With r²SCAN, we obtain for TiFePd2 (I4/mmm) (remark: doubtful) a lattice constant a of 3.867 Å, a unit-cell parameter c of 7.675 Å, a D_calc of 9.160 g/cc and an average nearest-neighbor distance ⟨dNN⟩ of 2.724 Å.
With MACE-MPA-0 (machine-learned potential), we obtain for Na2TiWN4 (I-4) a lowest q = 0 optical phonon frequency ν_opt (minus sign if imaginary) of 120.6 cm-1.
With rVV10+SOC, we obtain for hexagonal BaGe2 (P6/mmm) (remark: doubtful) a ⟨vF⟩ of 5.265 10⁵ m/s.
With HSE06, we obtain for cubic ScPtCuIn (F-43m) an atomic volume of 17 Å³/atom.